Compound  Space group  Theory  Remark  Energy of mixing from Au3In2Sb2 and Ag3In2Sb2 in the C2/m structure [meV/atom]
AgAu5In4Sb4  P-1, No. 2  SevenNet-l3i5 (machine-learned potential)  doubtful: a label or description may not fit the structure that was computed  1.019